crystal & space group & system & theory & remark & result \\
\hline
TiBrCl & P4/nmm & (100) surface, 4.4 Å film & LDA & - & γ_surf 0.35 J m⁻² \\
HfZrC & Pmn2_1 & substitutional molybdenum on the hafnium site (Mo_Hf), 1 in 8 & r²SCAN & - & substitution energy E_sub 0.82 eV \\
CsCuO & Cmcm & F substituting for O, 12.5% F & GGA-PBEsol & - & theoretical widest DOS gap near the Fermi level E_F 0.306 eV; theoretical E_LUMO − E_HOMO 0.111 eV \\
ZrSi2N4 & Pm & neutral Si interstitial, 28-atom cell, from the pure elements & GGA-PBE & doubtful & energy of formation 0.27 eV \\
TiSn4S10 & - & substitutional chlorine on the sulfur site (Cl_S) (site 1 of 5) in a sheet, 10% Cl & GGA-PBEsol & - & work function Φ 5.40 eV \\
Na2PtC2(11-20) surface & P-3m1 & 9.1 Å film & HSE06@PBE & - & theoretical E_g (direct) 0.862 eV \\
Hf2S3O(001) surface & P2_1 & 13.1 Å film & HSE06@PBE & - & theoretical E_g (direct) 2.768 eV \\
Ca3H2I4 & I4/mmm & - & r²SCAN & - & atomic volume 39.1 A^3/atom \\
Co4GeSi3 & R3 & neutral interstitial nitrogen atom (N_i), 32-atom cell, from the pure elements & PET-OMat-S (machine-learned potential) & - & energy of formation 2.34 eV \\
LiBi2NbO6 & Pm & - & r2SCAN+rVV10 & - & theoretical E_g 2.79 eV \\
K6Cl5Br(110) surface & P2/m & 3.9 Å film & MACE-MPA-0 (machine-learned potential) & - & γ_surf 0.32 J m⁻² \\
Mg3ZnCdO5 & P2/m & - & GGA-PBE & - & ρ_calc 5.210 g/cm³; average nearest-neighbor distance 2.146 Å; lattice constant a 5.369 Å; lattice constant b 3.090 Å; cell length c 12.83 Å; conventional unit cell angle β 98.10 ° \\
CsKSe(110) surface & F-43m & 14.2 Å film & HSEsol & - & theoretical E_g 2.43 eV \\
Ga2AsSb(11-20) surface & P3m1 & 4.2 Å film & revPBE+D3(BJ) & - & ionization potential 5.10 eV \\
gamma-ZrH & P42/mmc & - & r²SCAN & - & electronic DOS in a window of about ±0.4 eV centered on the Fermi energy 0.495 states/eV per atom \\
antifluorite Mg2Ge & - & - & r²SCAN & - & atomic volume 21.5 A^3/atom \\